Simulation summary

Y6Ge2Te3S (C2/m), (100) surface, ending in Y over TeS and, on the other side, ending in Y over GeTe | r²SCAN+rVV10 | mean surface energy: 0.83 J/m² | mean tensile surface stress averaged over directions: 1.2 N/m
Sc2Te3 (Fddd), Te vacancy, site 32h at 0.12 0.37 0.54 | r²SCAN+rVV10 with HSE06 band edges (remark: further charges may be stable) | transition level above valence band (+2/+1): 0.56 eV | transition level below conduction band (+2/+1): 0.04 eV | transition level above valence band (+1/0): 0.59 eV | transition level below conduction band (+1/0): 0.01 eV
α-Al₂O₃ (R-3c), oxygen self-interstitial adjacent to a germanium-on-aluminum substitution | hybrid DFT (HSE06) (remark: shallow levels aren't counted) | highest stable charge: 2 e | lowest stable charge: -3 e
SiS₂ (P2₁/c), sulfur on the silicon site | r²SCAN+rVV10 with HSE06 band edges | unpaired electrons (charge +2): 0.00 | unpaired electrons (charge +1): 1 | unpaired electrons (charge 0): 0.00 | unpaired electrons (charge -1): 1 | unpaired electrons (charge -2): 0.00
Ca₂MgAl₂Si₃O₁₂(100) surface (P-1), outermost layer 2 O, subsurface MgAlO₂ | DFT (r2SCAN) | surface energy: 1.02 J/m²
AgAuF₄(001) surface (I4/mcm), outermost layer half a layer of Au, subsurface 2 F | DFT (r2SCAN) | tensile surface stress averaged over directions: -0.5 N/m
YAlS₃(121) surface (Pnma), outermost layer S (out of 3 S), subsurface 2 S (out of 3 S) and S | DFT (r2SCAN) | outer atoms move out from slab middle (S): 0.21 Å
Sb₂O₃ (Pccn), antimony self-interstitial | r²SCAN with HSE06 band edges | zero phonon line (hole capture at charge -3): 1.84 eV | relaxation energy (hole capture at charge -3): 0.65 eV | emission peak if radiative (hole capture at charge -3): 1.19 eV | emission width at 300 K (hole capture at charge -3): 0.47 eV
In₂(CN₂)₃ (R-3c), indium self-interstitial | r²SCAN with HSE06 band edges (remark: further charges may be stable) | transition level above valence band (+3/+1): 1.59 eV | transition level below conduction band (+3/+1): 1.77 eV
Sr5Ge2N6 (C2/c), Sm on Sr's site, site 8f at 0.16 0.41 0.72, in equilibrium with the phases into which the crystal would decompose | r²SCAN with HSE06 band edges | formation energy with Fermi level in mid gap: 0.28 eV
C₂₀H₂₆CoF₈N₄O₁₀(001) surface (P-1), outermost layer half a layer of H, subsurface 2 H (out of FH₂), CH (out of CFH) and H, from the bulk band edges | hybrid DFT (HSE06) | ionization potential: 6.07 eV
4H-SiC, silicon-site vacancy adjacent to a silicon-site vacancy | hybrid DFT (HSE06) (remark: v_Si–v_Si(0) can rearrange into a lower defect; another spin is within 0.1 eV) | net spin moment (charge 0): 2 μB
SrP₂ (P2₁/c), interstitial hydrogen atom | r²SCAN with HSE06 band edges | zero phonon line (electron capture at charge 0): 0.80 eV | relaxation energy (electron capture at charge 0): 0.91 eV
Ba2SrMoO6 (C2/m), (31-1) surface, ending in O over O and O, from the bulk band edges | DFT (r2SCAN) | ionization potential: 5.71 eV
skutterudite IrP₃ (Im-3), selenium-on-phosphorus substitution | r²SCAN with HSE06 band edges | zero phonon line (electron capture at charge 0): 0.53 eV | relaxation energy (electron capture at charge 0): 0.32 eV | mean phonon energy (electron capture at charge 0): 24 meV | lower bound on the Huang Rhys factor (electron capture at charge 0): 13.2 | classical barrier to nonradiative capture (electron capture at charge 0): 0.04 eV
α″-Fe₈N(001) surface, outermost layer half a layer of Fe, subsurface Fe₄N | DFT (r2SCAN) | work function: 3.79 eV
Mg₂P₂Se₆ (R-3), arsenic-on-selenium substitution | r²SCAN+rVV10 with HSE06 band edges | emission width at 300 K (electron capture at charge 0): 0.36 eV
CdBeS2 (I-42d), V on Cd's site, in the growth that favours it most | r²SCAN with HSE06 band edges | formation energy with Fermi level at valence band top (charge +3): -0.44 eV | formation energy with Fermi level at valence band top (charge +2): -0.70 eV | formation energy with Fermi level at valence band top (charge +1): -0.61 eV | formation energy with Fermi level at valence band top (charge 0): 1.17 eV | formation energy with Fermi level at valence band top (charge -1): 4.63 eV | formation energy with Fermi level at valence band top (charge -2): 8.80 eV
VNiSi (Pnma), neutral nickel-site vacancy, Ni-rich | DFT (r2SCAN) | unrelaxed formation energy: 2.48 eV | change of net moment: 0.2 μB
Ba₈In₈O₁₉(010) surface (Cm), outermost layer Ba, subsurface In₂O₄ and, on the other side, outermost layer 3 Ba, subsurface 4 O | DFT (r2SCAN) | mean surface energy: 0.92 J/m² | empty surface states below conduction bottom: 0.41 eV | mean tensile surface stress averaged over directions: 0.9 N/m
K2ZnSb(SH)S3 (P-1), Sb vacancy | r²SCAN with HSE06 band edges (remark: further charges may be stable) | zero phonon line (hole capture at charge -3): 2.04 eV | relaxation energy (hole capture at charge -3): 0.38 eV | mean phonon energy (hole capture at charge -3): 49 meV | lower bound on the Huang Rhys factor (hole capture at charge -3): 7.7 | classical barrier to nonradiative capture (hole capture at charge -3): 1.80 eV | emission peak if radiative (hole capture at charge -3): 1.66 eV
LiCuO (I4/mmm), zinc-on-copper substitution | r²SCAN with HSE06 band edges | unpaired electrons (charge +1): 0.00 | unpaired electrons (charge 0): 1 | unpaired electrons (charge -1): 0.00
TlLuSe₂(10-14) surface (R-3m), outermost layer Se, subsurface TlLu | r²SCAN+rVV10 | surface energy: 0.52 J/m²
Pd₅SnSi(101) surface (P4/mmm), outermost layer Pd, subsurface Pd and Pd | DFT (r2SCAN) | work function: 4.42 eV
Y₃Al₅O₁₂ (Ia-3d), chromium interstitial migration, garnet, 3+ charge state, unpaired electrons: 3 | hybrid DFT (HSE06) | migration barrier (in all three dimensions): 1.49 eV
half-Heusler TbPtSb, interstitial hydrogen atom, in the growth that favours it most | r²SCAN with HSE06 band edges | formation energy with Fermi level in mid gap: 1.63 eV
monoclinic HfO₂, silicon-on-hafnium substitution adjacent to an aluminum-on-hafnium substitution | DFT (r2SCAN) (remark: some electrons of Al_Hf–Si_Hf(-3) may be the host's own) | metastable transition level above valence band (-2/-3): 4.39 eV
Y5Ge6 (Cmmm), (010) surface, ending in half a plane of Y over Ge | DFT (r2SCAN) | work function: 2.86 eV
FeTe₂ (Pa-3), neutral tellurium-site vacancy, Te-rich | DFT (r2SCAN) | unrelaxed formation energy: 1.81 eV | change of net moment: 0.4 μB
Na4MgTeO6 (C2), interstitial H | hybrid DFT (HSE06) | transition level above valence band (+1/0): 3.66 eV | transition level below conduction band (+1/0): 0.94 eV | transition level above valence band (0/-1): 3.76 eV | transition level below conduction band (0/-1): 0.84 eV
Ca₂Mg₂GeSi (P4mm), lithium-on-magnesium substitution | hybrid DFT (HSE06) | transition level above valence band (0/-1): 0.01 eV | transition level below conduction band (0/-1): 0.48 eV
gamma2-Mn₅Al₈ (R3m), neutral manganese-site vacancy, site 3a at 0 0 0, Mn-rich | DFT (r2SCAN) (remark: ends as Al on Mn's site beside a vacancy of Al) | formation energy: 0.55 eV